Simulation summary

## Ni₃Sn₂Sb₂ (C2/m), +2% biaxial strain in the (001) plane
GGA-PBEsol results
near-Fermi-level density of states (DOS, window half-width ≈ 0.2 eV): 0.468 states/eV per atom